Calculated properties

ZnWO4 (P2/c), (001) surface, 7.4 Å film by GGA-PBEsol => electron affinity 5.6 eV